First-principles data

Crystal; Space group; Method; Remark; Formation energy from the elements [eV per atom]
InAuHf; F-43m; r2SCAN; -; -0.52
CdZn2Pd6V3; Cmmm; r2SCAN; -; -0.33
Sn3CuO4; Amm2; HSE06; doubtful: it includes the strain energy of another functional's geometry; -0.96
TeAsBr; P3m1; HSE06+D3(BJ); -; -0.31